Simulation summary

Ba3Lu4O9 in R3, no. 146
functional: DFT-r2SCAN
hole conductivity effective mass (directional harmonic mean): 1.145 m0